CdHgZn6S8 (space group P3m1) (+4.5% shear strain between [11-20] and [1-100]) was studied in DFT (PBE), where its hole mass (harmonic mean over directions) equals 0.479 m_e.

SrPb2Zr2Nb2O12 (space group R-3m, No. 166) (same cell size and shape as Ba2SrZr2Nb2O12) was studied in DFT (PBEsol), where its mean electron effective mass equals 0.54 electron masses.

Within r2SCAN meta-GGA, NaCuH2S2 (space group Pccm) (+1% biaxial strain in the (010) plane, other dimensions held) (remark: doubtful) is found to have a hole mass (harmonic mean over directions) of 1.728 m_e.

MgSnO2 (magnesium tin oxide) (space group Pmn21, No. 31) was studied in DFT (PBEsol), where its formation energy equals -1.77 eV per atom.

Within DFT (PBEsol), intermetallic CoAg (space group R-3m, No. 166) (under 3 GPa) is found to have a net magnetic moment of 0.87 μB per atom.

Within DFT (PBEsol), intermetallic TiNiCu2Al8 (space group P422, No. 89) (biaxial ε∥ = +2.4%, (110) plane) is found to have a volume of 15.5 Å³ per atom.

Within LAK, In2AuSb3 (space group Cm) (Cm order) is found to have a density of states within about 0.4 eV of the Fermi level of 0.446 states/eV per atom.

IrPt7Si8 (iridium platinum silicide) (space group Pm, No. 6) (biaxial ε∥ = -3%, (100) plane) was studied in DFT (PBE), where its density of states within about 0.4 eV of the Fermi level equals 0.248 states/eV per atom, its energy relative to the unstrained cell equals 28.50 meV/atom and its mean in-plane stress, positive in tension equals -10.19 GPa.

Within PET-OMat-S+D3(BJ) (machine-learned potential), Ga8Se5S3 (space group P3m1, No. 156) is found to have a shear modulus (Hill average) of 20.68 GPa, a Young's modulus (Hill average) of 51.26 GPa, an elastic constant C11 of 101.6 GPa, an elastic constant C12 of 26.79 GPa, an elastic constant C13 of 9.76 GPa and an elastic constant C33 of 38.00 GPa.

Within DFT (PBE), NdFeSi (neodymium iron silicide) (space group P4/nmm, No. 129) (-4.5% equibiaxial strain in (001), other strain components zero) (remark: doubtful) is found to have a density of states within about 0.2 eV of the Fermi level of 1.900 states/eV per atom, a spin polarisation near the Fermi level of 58.70 %, a largest spin moment on one atom of 3.004 μB, an energy relative to the unstrained cell of 59.14 meV/atom and a mean in-plane stress, positive in tension of -11.06 GPa.

Within PET-MAD-S 1.6 (machine-learned potential), W2Mo (space group P-3m1) (-1.5% biaxial strain in the (0001) plane) (remark: without LO-TO splitting) is found to have a highest zone-center phonon frequency of 211 cm⁻¹.

Ta2NbMoP4 (tantalum niobium molybdenum phosphide) (space group P3m1, No. 156) was studied in AM05, where its volume equals 15.0 Å³ per atom.

Within DFT (PBEsol), RuNiAl2 (space group P4/mmm) (+1% biaxial strain in the (110) plane) is found to have a volume of 12.7 Å³ per atom.

Within MACE-MPA-0 (machine-learned potential), VZr2CN2 (space group I4mm, No. 107) is found to have a volume of 11.6 Å³ per atom.

γ-indium monoselenide (space group R3m, No. 160) (+0.8% uniaxial deformation along [11-20]) was studied in PET-OMat-S+D3(BJ) (machine-learned potential), where its volume equals 29.4 Å³ per atom.

Sc6BSnSi (space group P-6, No. 174) was studied in DFT (PBEsol), where its density of states within about 0.2 eV of the Fermi level equals 1.525 states/eV per atom.